Computed values

Q: What does DFT (PBEsol) give for rhombohedral CrCsTe2 [#160] (+0.5% (0001) biaxial strain)?
A: The mean biaxial stress (tension positive) is 0.349 GPa.

Q: What does r2SCAN meta-GGA give for tetragonal NiIr8 [#139] (+2% (110) biaxial strain)?
A: The calculated VBM–CBM gap is 0.00 eV.

Task: estimate the r2SCAN meta-GGA result for wurtzite indium antimonide [#186] (+2.25% shear, axes [11-20] and [0001]).
Answer: E_strain 0.929 meV per atom and tangential stress 0.384 GPa

Q: What does DFT (PBEsol) give for rhombohedral NiCo2Ru5 [#166]?
A: The DOS within ~0.2 eV of E_F is 1.348 states/eV per atom, the spin polarisation near the Fermi level is 1.03 % and the maximum atom-resolved spin moment is 0.975 μB.

Task: estimate the r2SCAN meta-GGA result for MnFe9CoPt [I4/mmm] (I4/mmm order with 100% unlike pairs).
Answer: magnetization M 2.53 μ_B/atom

Q: What does rVV10 give for triclinic C3H6N8 [#2] (at 4 GPa)?
A: The CBM effective mass is 4.12 m_0.

Q: What does WC give for trigonal Ga2In4N3As3 [#156] (remark: doubtful: it includes the strain energy of another functional's geometry)?
A: The enthalpy of formation is 0.01 eV/atom.

Task: estimate the RPA@r²SCAN result for beta-CuCNS [#160].
Answer: enthalpy of formation 0.13 eV/atom

Task: estimate the SevenNet-l3i5 (machine-learned potential) result for monoclinic AuY4AsSe2 [#10].
Answer: bulk modulus 62 GPa

Q: What does r2SCAN meta-GGA give for tetragonal VPb2ScO6 [#123]?
A: The DOS within ~0.2 eV of E_F is 0.033 states/eV per atom.

Q: What does DD-RSH-CAM give for monoclinic CH5NO2 [#7] (at 1 GPa)?
A: The calculated VBM–CBM gap is 9.90 eV.

Task: estimate the PET-OMAD-S (machine-learned potential) result for In5AlN3As3 [P3m1] (remark: without LO-TO splitting).
Answer: top zone-centre optical mode 651 cm⁻¹

Task: estimate the DFT (PBEsol) result for tetragonal Ti4N3 [#139].
Answer: DOS within ~0.2 eV of E_F 0.533 states/eV per atom

Q: What does DFT (PBEsol) give for hexagonal MgAu2 [#194]?
A: The enthalpy of formation is -0.46 eV/atom.

Q: What does r2SCAN meta-GGA give for monoclinic Al2Se3S2 [#8] (+1% uniaxial deformation along [010]) (remark: doubtful: two programs disagree under PBEsol)?
A: The m_h* (harmonic average over directions) is 2.800 m_0.

Task: estimate the r²SCAN+D3(BJ) result for TiZr2S5Se [Cm] (-2.25% biaxial strain in the (001) plane).
Answer: longest S bond length in the first coordination shell 2.574 Å and lattice strain Δd/d_0 of the (001) planes 1.498 %

Task: estimate the rVV10 result for MoNbSeTe3 [P3m1] (on the lattice of MoVSeTe3).
Answer: DOS within ~0.4 eV of E_F 0.523 states/eV per atom, spin polarisation near the Fermi level -4.52 % and maximum atom-resolved spin moment 0.332 μB

Q: What does PET-OMat-S (machine-learned potential) give for tetragonal ZrCo2Si2 [#139]?
A: The isotropic shear modulus μ (Hill approximation) is 98.82 GPa, the Young's modulus E in the Hill approximation is 249.3 GPa, the C11 is 285.7 GPa, the C12 is 126.0 GPa, the C13 is 111.6 GPa and the C33 is 297.0 GPa.

Task: estimate the r²SCAN+rVV10 result for trigonal Pt3TeS3Se2 [#156].
Answer: DOS within ~0.2 eV of E_F 0.151 states/eV per atom

Q: What does r2SCAN meta-GGA give for rhombohedral ordered Ge0.5Si3.5C [#160] (-1.5% (11-20) biaxial strain)?
A: The volume per atom is 16.0 A^3/atom.

Q: What does HSE06 hybrid DFT give for tetragonal CoLa2MgC [#123] (remark: without LO-TO splitting)?
A: The top zone-centre optical mode is 655 cm⁻¹.

Q: What does r2SCAN meta-GGA give for Nb3ZnIn2 [P4/mmm]?
A: The lattice parameter a is 2.927 Å, the c-axis lattice parameter is 12.76 Å, the mass density is 8.713 g/cm³, the avg. NN distance r_NN is 2.857 Å, the minimum first-shell distance around Zn is 2.787 Å and the longest Zn bond length in the first coordination shell is 2.927 Å.

Task: estimate the SevenNet-l3i5 (machine-learned potential) result for Y4RhTe3 [Cmmm].
Answer: isotropic shear modulus μ (Hill approximation) 19.92 GPa, Young's modulus E in the Hill approximation 52.64 GPa, Hill-averaged Poisson ratio 0.321, polycrystalline longitudinal elastic wave velocity v_l 3.559 km/s, shear sound speed (polycrystalline) 1.826 km/s and Debye temperature from elastic wave velocities 197.7 K

Task: estimate the r²SCAN-L result for tetragonal Al3Cu2Pd [#123] (-1.6% (001) biaxial strain).
Answer: volume per atom 13.4 A^3/atom

Task: estimate the r2SCAN meta-GGA result for tetragonal NiCoPt6Fe4 [#123] (at 6 GPa).
Answer: DOS within ~0.4 eV of E_F 0.718 states/eV per atom, spin polarisation near the Fermi level -57.06 % and maximum atom-resolved spin moment 3.242 μB

Task: estimate the r2SCAN meta-GGA result for monoclinic AuSrO2 [#12] (-1.5% uniaxial deformation along [010]).
Answer: CBM effective mass 0.53 m_0

Q: What does rVV10 give for monoclinic WSnSe4 [#10]?
A: The DOS within ~0.2 eV of E_F is 0.373 states/eV per atom, the isotropic shear modulus μ (Hill approximation) is 22.07 GPa, the Young's modulus E in the Hill approximation is 55.51 GPa and the Hill-averaged Poisson ratio is 0.258.

Task: estimate the optB86b-vdW result for cubic W3Ta5 [#229].
Answer: enthalpy of formation -0.06 eV/atom

Task: estimate the HSE06 hybrid DFT result for Nb6Mo5Ni [Immm].
Answer: DOS within ~0.4 eV of E_F 0.528 states/eV per atom

Q: What does HSE06 hybrid DFT give for trigonal Cu3Y3SeS5 [#157]?
A: The enthalpy of formation is -1.59 eV/atom.

Q: What does SevenNet-0 (machine-learned potential) give for tetragonal In3CuZr4 [#123]?
A: The enthalpy of formation is -0.27 eV/atom.

Task: estimate the r²SCAN+D3(BJ) result for monoclinic PtTaSe4 [#15].
Answer: volume per atom 22.6 A^3/atom